Calculated properties

Ru₇Ge₃Si (P6̄m2) by OFR2 -> density of states within about 0.4 eV of the Fermi level 0.953 states/eV per atom, spin polarisation near the Fermi level -5.26 %, largest spin moment on one atom 0.861 μB